Calculated properties

Within r²SCAN+U, La₄MnO₁₃Si₃ [P6₃, No. 173] (at 300 K) is found to have an ω at 50% κph accumulation of 50 cm⁻¹ and an ω at 90% κph accumulation of 154 cm⁻¹.